DFT results

Mo$_2$CoNi$_2$Si$_4$ [P$\bar{3}$m1], (10$\bar{1}$0) face, 13.0-Å-thick slab by PBEsol => surface energy 2.00 J/m2